Formula, Space group, Theory, Formation energy [eV/atom]
MnCuGe, P6̄2m, r2SCAN, -0.1